Computed values

BiGeTe3 in R-3, temperature: 900, bands: hse06, carriers: holes, doping: 19
functional: r²SCAN's bands fitted to HSE06's (with spin-orbit coupling)
HSE06+SOC band gap of the bands used: 0.16 eV

MgCo2O4 in P4122
functional: Boltzmann equation in r²SCAN
remark: without scattering by spins
r2SCAN Boltzmann-transport lattice thermal conductivity anisotropy (highest/lowest direction) at 300 K: 1.05
r2SCAN BTE phonon thermal conductivity κ_ph in the direction of poorest heat conduction at 300 K: 30.47 W/m-K
Tr(κ_L)/3 at 300 K from DFT (r2SCAN) and the Boltzmann transport equation: 31.02 W/m-K

intermetallic NaSrHgBi in F-43m
functional: r²SCAN+rVV10
bulk modulus: 31 GPa

NaHf4Al4C7 (sodium hafnium aluminum carbide) in P-3m1
functional: r²SCAN
calculated E_gap: 0.0 eV

Sb3AsO6 in P213
functional: HSE
calculated E_gap: 5.0 eV

intermetallic MgPt2Be2(310) surface in P4/mbm
functional: r²SCAN
surface energy γ: 1.7 J m-2

YGe2 in Cmcm
functional: r²SCAN
heat of formation: -0.7 eV per atom

NdTiNbO6 in P3
functional: r²SCANh
volume per atom: 13 A^3/atom

Na6PdSc2O7 in P-1
functional: HSE
calculated E_g^dir: 3.77 eV
calculated band-gap energy (incl. SOC): 3.65 eV

CaHfNi2Sb2 (calcium hafnium nickel antimonide) in P-4m2, temperature: 300
functional: Boltzmann equation in PET-MAD, on a structure that the potential relaxed and DFT didn't
MLIP-BTE fraction of phonon thermal conductivity arising from intermode tunneling at 300 K: 2.02 %
relative weight of the four-phonon channel in the scattering of phonons that carry heat, from MLIP-based Boltzmann transport at 300 K: 3.8 %
thermal-conductivity-weighted median phonon mean free path at 300 K from the BTE with a machine-learning interatomic potential: 22.9 nm
κ_ph(300 K) along a from Boltzmann transport with a machine-learned force field: 4.82 W/m-K
MLIP-BTE κ_l ∥ b at 300 K: 4.82 W/m-K
c-axis κ_lat at 300 K from Boltzmann transport with a machine-learned force field: 3.74 W/m-K

Sr3DyO4 in C2/m
functional: r²SCAN+rVV10
heat of formation: -3.1 eV per atom

intermetallic MgCu3 in Pm-3m
functional: r²SCAN
heat of formation: 0.0 eV per atom

ZnSiAs2(110) surface in P-42c
functional: r²SCAN+rVV10
surface energy γ: 0.9 J m-2

intermetallic LaPd2Hg3 in P6/mmm
functional: r²SCAN
frequency of the highest optical mode at q = 0 neglecting LO–TO splitting: 177 cm-1
lowest optical phonon frequency: -33 cm-1

Ag3CuSi2Te6 in P1
functional: HSE
calculated E_gap: 1.0 eV

AlF3 (aluminum fluoride) in P6322
functional: r²SCAN, of the electrons alone, at long wavelengths
Δn: 0.007
refractive index: 1.428
lab value: AlF3 (R-3c): refractive index 1.38 (average index)

L12 Pd3Sn(111) surface
functional: r²SCAN
work function φ: 4.7 eV

Be2AlPN4 in Pmn21
functional: HSE
calculated E_g^dir: 6.71 eV
D_calc: 3.29 g/cm^3
energy relative to competing phases: -18 meV per atom

Na2InHf2O2N3 in R-3m
functional: HSE
calculated E_g^dir: 2.46 eV
D_calc: 7.84 g/cm^3
energy relative to competing phases: 102 meV per atom

AlNbO3 (aluminum niobium oxide) in C2/m
functional: r²SCAN
lattice thermal conductivity along the a axis at 300 K from the Boltzmann transport equation with r2SCAN: 30.00 W/m-K
lattice thermal cond. κ_latt ∥ b (T = 300 K, r2SCAN, Boltzmann eq.): 67.95 W/m-K
κ_L,c(300 K) from DFT (r2SCAN) + phonon BTE: 29.66 W/m-K
cutoff MFP giving half of the total lattice thermal conductivity at 300 K by the BTE with the r2SCAN meta-GGA: 85.8 nm
κ_L (avg., isotopically pure, 300 K, r2SCAN-BTE): 43.67 W/m-K
4-phonon to total scattering rate ratio for heat-carrying modes (phonon BTE, r2SCAN, 300 K): 2.5 %

BeAl9BO16 in R3m
functional: HSE
calculated E_g^dir: 7.09 eV

Tl2Zn3Te4 in C2/c
functional: r²SCAN
net magnetization: 0.0 μ_B/atom

intermetallic BaAl4 in I4/mmm
functional: r²SCAN
bulk modulus: 54 GPa

LaNdRhIrO6 in Cm, (010) surface
functional: r²SCAN
work function φ: 2.9 eV

Dy2ZnTiO6 (dysprosium zinc titanium oxide) in Pm
functional: r²SCAN
D_calc: 6.86 g/cm^3
energy relative to competing phases: 71 meV per atom

ScCr(BO3)2 in R-3
functional: r²SCAN
modulus of rigidity: 101 GPa
elastic modulus (E): 257 GPa

CdSnP2 (cadmium tin phosphide) in P-4m2
functional: HSE
net magnetization: 0.0 μ_B/atom

TaO(PO4) in P4/n
functional: r²SCAN
κ_L along the highest-κ direction at 300 K (r2SCAN, BTE): 12.74 W/m-K

NaMg6InO8 (sodium magnesium indium oxide) in Fm-3m
functional: r²SCANh
D_calc: 4.28 g/cm^3
energy relative to competing phases: 78 meV per atom

Ta3Ni2Ge (tantalum nickel germanide) in Fd-3m
functional: r²SCAN
bulk modulus: 213 GPa

intermetallic LiCaSn(0001) surface in P-6m2
functional: r²SCAN
surface energy γ: 0.6 J m-2

intermetallic W2CuGa2Al3 in P-4m2, gap: HSE06, wavelength: 365, period: 100, width: 30, height: 150
functional: Meep, on r²SCAN
wire-grid polarisation extinction ratio for 365 nm light: 53.8 dB
wire-grid transmittance T at λ = 365 nm: 56 %